Computed values

At the HSE06 level, C10H10Br2N2Pd (C2/m, monoclinic) (-2% biaxial strain in the (100) plane) shows a computed smallest valence-to-conduction band gap at the same k-point of 3.673 eV.

According to r2SCAN, TiZr3Pt4 (Pmmm, orthorhombic) (remark: doubtful) has a c-axis length of 9.598 Å.